Calculated properties

Compound	Symmetry	Theory	Hole Fermi surface complexity factor (HSE06)	Hole mass m$_{h}$ along the lowest-mass direction with the HSE06 hybrid functional [m₀]	HSE06 hole effective mass along the heaviest direction [m₀]	HSE06 minimum direct VB1–VB2 splitting near the VBM [eV]	Assured valence-band Fermi surface complexity factor N$_{v}$*K* from HSE06	Assured hole DOS mass m$_{dh}$ calculated with the HSE06 hybrid functional [m₀]
ordered Cd$_{0.5}$Zn$_{0.5}$SiAs$_{2}$	No. 82	DFT-HSE06	1.0	0.35	0.50	0.03	1.0	0.43
chalcopyrite In$_{0.5}$Al$_{0.5}$As	-	DFT-HSE06	1.4	0.50	0.51	0.02	1.4	0.65
Cu$_{3}$Ga$_{3}$Si$_{5}$P$_{8}$S$_{4}$	No. 5	DFT-HSE06	3.6	0.22	12.54	0.07	3.6	1.15
MgBe2SeS2	Imm2	DFT-HSE06	4.8	0.26	7.65	0.63	4.2	1.80